Ba/Nb co-doped tetragonal HfO2 (P42/nmc) with 6.25% Ba and 12.5% Nb on the cation sites, fully relaxed, single Hf26Nb4Ba2O64 SQS; DFT-LDA (remark: not checked against measurements; the tetragonal cell is distorted, and is tetragonal only on average); shortest cell edge in the pseudocubic setting: 5.066 Å; intermediate pseudo-cubic cell parameter: 5.066 Å; length of the longest pseudocubic cell edge: 5.225 Å